Simulation summary

According to DFT-HSE06, CaSc$_{2}$O$_{4}$ (calcium scandium oxide) (Fd$\bar{3}$m) has a calculated E$_{g}$^dir of 5.81 eV, a crystal density of 3.46 g/cm³ and an energy above the convex hull of competing phases of -5 meV/atom. Experimentally, CaSc2O4 (Pnma) has a density of 3.89 g/cm³.